First-principles data

At the r²SCAN+rVV10 level, a top Ga atom (originally bonded to 3 F and 2 O) carrying 1 I (the surface has 1 F fewer) on fluorinated beta-Ga2O3(010), 11.6 F/nm² (1.37 nm² cell) (remark: the surface is metastable, as it has a lower form) shows an atomic charge of Ga from Bader analysis of 1.89 e, a Ga atom outward displacement of 0.06 angstrom, a shortest Ga–surface bond length of 1.84 angstrom and a number of bonds still linking the Ga atom to the surface of 4.